diamond-cubic Ge, defect pair of Sb at a substitutional site and the H interstitial (Sb_{Ge}–H_{i}), at the measured lattice, charge 0 by r²SCAN (remark: such values missed their lab check; one k-point can split like atoms by about 0.3 eV) → initial-state Ge 2p core-level shift ΔEB with respect to the perfect crystal for the atom at 0.7 Å from the defect centre -0.49 eV, initial-state chemical shift of the Ge 2p binding energy with respect to the defect-free host, averaged over 3 atoms located 2.5 Å from the center of the defect -0.14 eV, initial-state chemical shift of the Ge 2p binding energy with respect to the defect-free host, averaged over 3 atoms located 4.0 Å from the center of the defect -0.11 eV, initial-state chemical shift of the Ge 2p binding energy with respect to the defect-free host, averaged over 3 atoms located 4.2 Å from the center of the defect 0.09 eV, initial-state chemical shift of the Ge 2p binding energy with respect to the defect-free host, averaged over 3 atoms located 4.6 Å from the center of the defect -0.02 eV, initial-state Ge 2p core-level shift ΔEB with respect to the perfect crystal for the atom at 4.8 Å from the defect centre 0.03 eV